clean Si(111)-2×2 with adatoms, gain peak (mostly the symmetric B-H stretch of BH2 bonded to Si) in the infrared difference spectrum (after less before, reacting groups only, field normal to the surface, 20 cm-1 line width) of the step BH3(g) → BH2* + H* (at an adatom and the nearest rest atom (bare Si and bare Si)), 1.5 nm² cell
functional: r2SCAN+rVV10
remark: not checked against measurements; this method's intensities are noisy on Si and Ge, and weak ones by twofold or more; the product may have lower forms
IR intensity gain per cell, expressed as a single line of equal peak height: 17 km/mol